Simulation summary

With r2SCAN+rVV10, we obtain for the band of the bend of OH bonded to Si (mixed with the Si-O stretch of OH bonded to Si; motion of the slab's own bonds; the 2nd highest in wavenumber of 3 such; one mode per cell) at the reacting site before the step Hf-O-H* + HfCl4 → Hf-O-HfCl3* + HCl (earlier: HfCl4 binds at O-H and loses Cl as HCl, then H2O replaces the grafted group's Cl with OH, releasing HCl (three times)) on (101)-oriented alpha-cristobalite SiO2 with 4.9 Q3 Si-OH surface sites per nm² (1.6 nm² cell) a contribution of the assigned motion to the band of 66 %.
With r2SCAN+rVV10, we obtain for the band of the rock of SiH2 bonded to N and O (one mode per cell) at the reacting site before the step O-H* + O-SiH2(NEt2)* → (O)2SiH2* + HNEt2 (earlier: SiH2(NEt2)2 binds at O-H and loses NEt2 as HNEt2) on amorphous InGaZnO4 with 6.9 OH per nm² (1.2 nm² cell) (remark: one small patch, and a learned potential made the glass) a contribution of the assigned motion to the band of 56 %.
With r2SCAN+rVV10, we obtain for the band of the rock of CH3 bonded to Si (4 modes per cell) at the reacting site after the step O-H* + SiMe2(NMe2)2 → O-SiMe2(NMe2)* + HNMe2 on (0001)-oriented α-Al2O3 with a hydroxylated surface (15.3 bridging OH sites/nm²) (1.4 nm² cell) (remark: the product may have lower forms) a contribution of the assigned motion to the band of 61 %.
Calculations on the band of the umbrella of CH3 bonded to C (mixed with the wag of CH2 bonded to C and N; 3 modes per cell) at the reacting site after the step N-H* + Hf(NEtMe)4 → N-Hf(NEtMe)3* + HNEtMe on silicon (100)-(2×1) surface with one NH2 group and one hydrogen atom per dimer and the groups lined up on one side of the row (1.2 nm² cell) with r2SCAN+rVV10 (remark: the product may have lower forms) yield a contribution of the assigned motion to the band of 69 %.